{"compound": "the reaction Ir(C2H4)2(acac)* → Ir(C2H4)(acac)* + C2H4* on Ir(211) precovered with 7.7 O per nm²", "system": "1.82 nm² cell, acac: acetylacetonate", "method": "harmonic transition-state theory on optB88-vdW//rev-vdW-DF2", "remark": "the same calculation in rev-vdW-DF2 missed its lab check on clean surfaces' barriers; DFT didn't follow the whole path; may be too fast, as any rise to the separated fragments isn't counted", "log10 of the forward rate constant in s⁻¹ (200 °C)": 3.3, "log10 of the forward rate constant in s⁻¹ (300 °C)": 4.9, "log10 of the forward rate constant in s⁻¹ (400 °C)": 6.0, "log10 of the reaction probability per collision from the gas (300 °C, if the layer doesn't block it)": 0.0}
{"compound": "RhCl(CO)₂* dissociation to Rh(CO)₂* and Cl* on the Al/Rh-terminated RhAl(110) surface at a preadsorbed CH₃CH(CH₂)CH₃ coverage of 3.0 nm⁻²", "system": "supercell area of 1.01 nm²", "method": "harmonic transition-state theory on RPBE//rev-vdW-DF2", "remark": "may be too fast, as any rise to the separated fragments isn't counted", "log10 of the forward rate constant in s⁻¹ (200 °C)": 13.0, "log10 of the forward rate constant in s⁻¹ (300 °C)": 13.1, "log10 of the forward rate constant in s⁻¹ (400 °C)": 13.1, "log10 of the reaction probability per collision from the gas (300 °C, if the layer doesn't block it)": -0.1}
{"compound": "the reaction Rh(C2H4)2(Cp)* → Rh(cyclo[CCHCHCHCH])(C2H4)2* + H* on Rh(211)", "method": "harmonic transition-state theory on rev-vdW-DF2", "remark": "this method missed its lab check on barriers; an adsorbate's ring lies on the surface, and has nearly left its metal; the barrier may be far too high, as the path may not begin at the reactant's lowest pose; only an estimate, as no saddle converged", "log10 of the forward rate constant in s⁻¹ (200 °C)": 10.7, "log10 of the forward rate constant in s⁻¹ (300 °C)": 11.3, "log10 of the forward rate constant in s⁻¹ (400 °C)": 11.7, "log10 of the backward rate constant in s⁻¹ (300 °C, per site at unit coverages)": -2.8}
{"compound": "elementary step Ni(CH₃N(CH₃)CH₂C(CH₃)O)_ad → Ni_ad + CH₃N(CH₃)CH₂C(CH₃)O_ad on aluminum-terminated Ni₂Al₃(101̄1)", "method": "harmonic transition-state theory on r2SCAN+rVV10//rev-vdW-DF2", "remark": "the same calculation in rev-vdW-DF2 missed its lab check on barriers; the saddle has no imaginary mode on a rigid slab; an earlier saddle may be higher", "log10 of the forward rate constant in s⁻¹ (200 °C)": 3.1, "log10 of the forward rate constant in s⁻¹ (300 °C)": 4.7, "log10 of the forward rate constant in s⁻¹ (400 °C)": 5.8}
{"compound": "the reaction CHCCHCHCC* → CCHCHCC* + CH* on Al-terminated D023-ZrAl3(110)", "method": "harmonic transition-state theory on optB88-vdW//rev-vdW-DF2", "remark": "the same calculation in rev-vdW-DF2 missed its lab check on barriers", "log10 of the forward rate constant in s⁻¹ (200 °C)": 2.9, "log10 of the forward rate constant in s⁻¹ (300 °C)": 4.7, "log10 of the forward rate constant in s⁻¹ (400 °C)": 6.0, "log10 of the backward rate constant in s⁻¹ (300 °C, per site at unit coverages)": 3.3}
{"compound": "the reaction CH3CH2CH2* → CH3CH2CH* + H* on Si-terminated ZrSi2(021) (axes c < a < b)", "method": "harmonic transition-state theory on rev-vdW-DF2", "remark": "this method missed its lab check on barriers", "log10 of the forward rate constant in s⁻¹ (200 °C)": 3.6, "log10 of the forward rate constant in s⁻¹ (300 °C)": 5.3, "log10 of the forward rate constant in s⁻¹ (400 °C)": 6.4, "log10 of the backward rate constant in s⁻¹ (300 °C, per site at unit coverages)": 6.9}
{"compound": "bond-breaking step that turns adsorbed Hf(NH₂)I into adsorbed Hf(NH₂) plus iodine adatom on Hf/N-terminated HfN(100)", "method": "harmonic transition-state theory on r2SCAN+rVV10//rev-vdW-DF2", "remark": "the same calculation in rev-vdW-DF2 missed its lab check on barriers; close to its periodic image, so may depend on the cell's size; no saddle was found on the path", "log10 of the forward rate constant in s⁻¹ (200 °C)": 4.9, "log10 of the forward rate constant in s⁻¹ (300 °C)": 6.4, "log10 of the forward rate constant in s⁻¹ (400 °C)": 7.5, "log10 of the backward rate constant in s⁻¹ (300 °C, per site at unit coverages)": 12.9}
{"compound": "the reaction Mo(Cp)* → Mo(cyclo[CCHCHCHCH])* + H* on Mo/Si-terminated tetragonal MoSi2(110)", "method": "harmonic transition-state theory on RPBE//rev-vdW-DF2", "log10 of the forward rate constant in s⁻¹ (200 °C)": 2.1, "log10 of the forward rate constant in s⁻¹ (300 °C)": 3.8, "log10 of the forward rate constant in s⁻¹ (400 °C)": 5.0, "log10 of the backward rate constant in s⁻¹ (300 °C, per site at unit coverages)": 8.5}
{"compound": "reaction Ru(C6H6)(chd)* → Ru(C6H6)* + chd* on Al-terminated RuAl(100) precovered with 6.2 CH3 per nm²", "system": "1.61 nm² cell, chd: 1,3-cyclohexadiene", "method": "harmonic transition-state theory on r2SCAN+rVV10//rev-vdW-DF2", "remark": "the same calculation in rev-vdW-DF2 missed its lab check on clean surfaces' barriers; the path may rise further; only an estimate, as no saddle converged; may be too fast, as any rise to the separated fragments isn't counted; further bonds break past the saddle", "log10 of the forward rate constant in s⁻¹ (200 °C)": -35.1, "log10 of the forward rate constant in s⁻¹ (300 °C)": -26.9, "log10 of the forward rate constant in s⁻¹ (400 °C)": -21.1, "log10 of the reaction probability per collision from the gas (300 °C, if the layer doesn't block it)": -37.2}
{"compound": "reaction Ru(Me-amd)2(CO)2* → Ru(Me-amd)(CO)2* + Me-amd* on Ru(10-15) precovered with 11.8 H per nm²", "system": "1.69 nm² cell, Me-amd: N,N'-dimethylacetamidinate", "method": "harmonic transition-state theory on optB88-vdW//rev-vdW-DF2", "remark": "the same calculation in rev-vdW-DF2 missed its lab check on clean surfaces' barriers; an adsorbed state may be short-lived; the barrier may be far too high, as the path may not begin at the reactant's lowest pose; the saddle has no imaginary mode on a rigid slab; may be too fast, as any rise to the separated fragments isn't counted", "log10 of the forward rate constant in s⁻¹ (200 °C)": 7.8, "log10 of the forward rate constant in s⁻¹ (300 °C)": 8.8, "log10 of the forward rate constant in s⁻¹ (400 °C)": 9.5}
{"compound": "the reaction cyclo[CH(SiCl)CHCHCHCH]* → cyclo[CH(Si)CHCHCHCH]* + Cl* on Si/Ti-terminated Ti5Si3(0001)", "method": "harmonic transition-state theory on optB88-vdW//rev-vdW-DF2", "remark": "the same calculation in rev-vdW-DF2 missed its lab check on barriers; the program warned about an electronic state", "log10 of the forward rate constant in s⁻¹ (200 °C)": 12.5, "log10 of the forward rate constant in s⁻¹ (300 °C)": 12.5, "log10 of the forward rate constant in s⁻¹ (400 °C)": 12.5, "log10 of the backward rate constant in s⁻¹ (300 °C, per site at unit coverages)": 1.0}
{"compound": "decomposition of SiI₃N(C(CH₃)(NCH(CH₃)₂))(CH(CH₃)₂)* into SiI₂N(C(CH₃)(NCH(CH₃)₂))(CH(CH₃)₂)* and I* on the Ni/Si termination of NiSi(010) (b < a < c axis convention)", "method": "harmonic transition-state theory on r2SCAN+rVV10//rev-vdW-DF2", "remark": "the same calculation in rev-vdW-DF2 missed its lab check on barriers; the surface itself rearranges; a lower, chelated state may have been missed", "log10 of the forward rate constant in s⁻¹ (200 °C)": 10.3, "log10 of the forward rate constant in s⁻¹ (300 °C)": 10.5, "log10 of the forward rate constant in s⁻¹ (400 °C)": 10.6}